Calculated properties

Q: What does DFT (r2SCAN) give for Nb4WGe3 (I4/mcm)?
A: The DOS at the Fermi level is 0.58 per eV per atom.

Task: estimate the r2SCAN shifted to the HSE06 gap result for CuZrF6 (P-1).
Answer: long-wavelength refractive index 1.46, electronic dielectric constant 2.14, index of refraction n for 589 nm light 1.47, birefringence Δn at long wavelengths 0.027, optical anisotropy Δn (589 nm) 0.028 and Abbe value 82

Q: What does r2SCAN+U give for CaVMoO6 (Cc)?
A: The avg. Bader vol. (Ca) is 12.2 Å³, the avg. Bader vol. (V) is 7.0 Å³, the avg. Bader vol. (Mo) is 8.6 Å³ and the avg. Bader vol. (O) is 14.1 Å³.

Task: estimate the DFT (r2SCAN) result for YMg2Rh (Cmcm).
Answer: EFG Vzz (Rh) -6.11 ×10²¹ V/m² and (Vxx − Vyy)/Vzz at the Rh site 0.98